Computed values

compound & space group & case & theory & remark & result \\
\hline
MgIrP & Pnma & (100) surface, 9.5 Å film & HSE06 & - & N(E) within ~0.2 eV of E$_{F}$ 0.278 states/eV per atom \\
TiNb$_{2}$Ga$_{2}$ & - & (100)-oriented slab, approximately 14 Å thick, indexed in the unit cell of the ordered structure & HSE06 & doubtful: the cells may be in different spin or electronic states, so their differences needn't come from the stated change & N(E) within ~0.2 eV of E$_{F}$ 0.630 states/eV per atom \\
Nb$_{5}$Te$_{4}$(101) surface & I4/m & slab thickness = 3.4 Å & PBEsol & - & N(E) within ~0.2 eV of E$_{F}$ 0.605 states/eV per atom \\
TiIrCoSi(110) surface & F$\bar{4}$3m & slab thickness = 4.2 Å & LDA & not the ground state & N(E) within ~0.2 eV of E$_{F}$ 0.946 states/eV per atom; maximum spin magnetic moment on a single atom 0.000 μB \\
ordered NbW$_{0.5}$Mo$_{0.5}$ & Fm$\bar{3}$m & - & r2SCAN & - & N(E) within ~0.2 eV of E$_{F}$ 0.577 states/eV per atom; average v$_{F}$ 8.141 10⁵ m/s \\
Co$_{2}$AgAl$_{4}$(11$\bar{2}$0) surface & R$\bar{3}$m & slab thickness = 4.2 Å & PBEsol & - & N(E) within ~0.2 eV of E$_{F}$ 0.875 states/eV per atom; spin polarization near E$_{F}$ -24.49 %; maximum spin magnetic moment on a single atom 1.352 μB \\
ScTi$_{2}$Fe$_{3}$(101) surface & P4/mmm & slab thickness = 11.2 Å & optPBE-vdW & - & N(E) within ~0.2 eV of E$_{F}$ 0.746 states/eV per atom; spin polarization near E$_{F}$ -27.40 %; maximum spin magnetic moment on a single atom 2.481 μB \\
Sc3NiGa3Ge2 & P-62m & (10-10) surface, 22.9 Å film & HSE06 & - & N(E) within ~0.2 eV of E$_{F}$ 0.324 states/eV per atom \\
Nb$_{3}$CN$_{2}$(110) surface & P2$_{1}$ & slab thickness = 8.8 Å & r2SCAN & - & N(E) within ~0.2 eV of E$_{F}$ 0.466 states/eV per atom \\
CoAu2Zn5 & - & (100) film, about 8 Å thick (on the ordered crystal's own axes), with Ag for the outermost Au & SOGGA & - & N(E) within ~0.2 eV of E$_{F}$ 0.373 states/eV per atom; spin polarization near E$_{F}$ -27.14 %; maximum spin magnetic moment on a single atom 0.590 μB \\
BaLaTe$_{2}$(11$\bar{2}$0) surface & R$\bar{3}$m & slab thickness = 7.0 Å & rMS-RPBEl & - & N(E) within ~0.2 eV of E$_{F}$ 0.518 states/eV per atom \\
Ta$_{2}$VW$_{3}$(110) surface & P4/mmm & slab thickness = 8.9 Å & r2SCAN & - & N(E) within ~0.2 eV of E$_{F}$ 0.865 states/eV per atom \\
Ta$_{2}$Se$_{3}$(110) surface & P2$_{1}$/m & slab thickness = 11.9 Å & GAM & - & N(E) within ~0.2 eV of E$_{F}$ 0.336 states/eV per atom \\
Nb$_{2}$Cu$_{3}$Al(10$\bar{1}$0) surface & P6$_{3}$/mmc & slab thickness = 8.5 Å & HSE12s & - & N(E) within ~0.2 eV of E$_{F}$ 0.469 states/eV per atom; spin polarization near E$_{F}$ 3.32 %; maximum spin magnetic moment on a single atom 0.542 μB \\
CaRhSn2 & Cmcm & (001) surface, 3.7 Å film & LDA & - & N(E) within ~0.2 eV of E$_{F}$ 1.099 states/eV per atom \\
MnCo$_{5}$Ga$_{2}$ & I4/mmm & - & PBEsol & - & N(E) within ~0.2 eV of E$_{F}$ 0.812 states/eV per atom; spin polarization near E$_{F}$ -37.97 %; isotropic shear modulus μ (Hill approximation) 85.42 GPa; Hill-averaged Young's modulus 225.0 GPa; elastic stiffness constant C$_{11}$ 358.2 GPa; elastic stiffness constant C$_{12}$ 80.73 GPa \\
V$_{4}$W$_{5}$(010) surface & C2/m & slab thickness = 4.3 Å & HSE06 & - & N(E) within ~0.2 eV of E$_{F}$ 0.959 states/eV per atom \\
Fe$_{5}$Pt$_{2}$Pd$_{2}$Ni(110) surface & P4mm & slab thickness = 7.5 Å & HSE06 & - & N(E) within ~0.2 eV of E$_{F}$ 0.312 states/eV per atom; spin polarization near E$_{F}$ -24.10 %; maximum spin magnetic moment on a single atom 3.527 μB \\
Pt2PdNi6 & P42/mnm & (100) surface, 7.7 Å film & r2SCAN & - & N(E) within ~0.2 eV of E$_{F}$ 0.858 states/eV per atom; spin polarization near E$_{F}$ -69.29 %; maximum spin magnetic moment on a single atom 1.075 μB \\
Sc$_{2}$Ag$_{2}$Al(110) surface & Cmmm & slab thickness = 8.4 Å & vdW-DF3-opt1 & - & N(E) within ~0.2 eV of E$_{F}$ 0.969 states/eV per atom \\
Ba$_{4}$Au$_{3}$ & - & (10$\bar{1}$1)-oriented slab, thickness ≈ 9 Å, Ca substituted for the outermost Ba & BLYP & - & N(E) within ~0.2 eV of E$_{F}$ 0.789 states/eV per atom \\
SrMg$_{2}$PtGa & - & (100)-oriented slab, ≈9-Å-thick layer & HSE06 & - & N(E) within ~0.2 eV of E$_{F}$ 0.439 states/eV per atom \\
MgAuZn$_{2}$(100) surface & I$\bar{4}$m2 & slab thickness = 12.2 Å & AM05 & - & N(E) within ~0.2 eV of E$_{F}$ 0.263 states/eV per atom \\
Ba$_{2}$CuZn(10$\bar{1}$0) surface & P6$_{3}$/mmc & slab thickness = 11.5 Å & HSE06 & doubtful & N(E) within ~0.2 eV of E$_{F}$ 0.726 states/eV per atom \\
BaAl$_{2}$Ge$_{2}$(100) surface & I4/mmm & slab thickness = 4.3 Å & HSE06 & doubtful & N(E) within ~0.2 eV of E$_{F}$ 0.404 states/eV per atom \\
Ni$_{3}$Ga$_{2}$Al & P4/mmm & - & HSE12 & - & N(E) within ~0.2 eV of E$_{F}$ 0.270 states/eV per atom \\
Ca4PtAu & - & (101) film, about 12 Å thick ({111} on the underlying cubic axes), with Y for the outermost Ca & HSEsol+SOC & - & N(E) within ~0.2 eV of E$_{F}$ 0.724 states/eV per atom \\
Ca$_{2}$LaAu$_{2}$(100) surface & P4/mbm & slab thickness = 11.8 Å & HISS & doubtful & N(E) within ~0.2 eV of E$_{F}$ 0.577 states/eV per atom \\
Ni$_{4}$Zn(100) surface & I4/m & slab thickness = 8.3 Å & optPBE-vdW & - & N(E) within ~0.2 eV of E$_{F}$ 1.416 states/eV per atom; spin polarization near E$_{F}$ -63.50 %; maximum spin magnetic moment on a single atom 0.633 μB \\
RhPt2Pd8 & C2/m & (001) surface, 5.9 Å film & r2SCAN & - & N(E) within ~0.2 eV of E$_{F}$ 1.945 states/eV per atom \\
Ca2Au2Cu & Immm & - & TM & - & N(E) within ~0.2 eV of E$_{F}$ 0.412 states/eV per atom \\
ThCr2Si2-type ErFe2Ge2 & - & (100) surface plane, 5.9 Å film & PBEsol & doubtful & N(E) within ~0.2 eV of E$_{F}$ 2.045 states/eV per atom; spin polarization near E$_{F}$ 19.76 %; maximum spin magnetic moment on a single atom 2.534 μB \\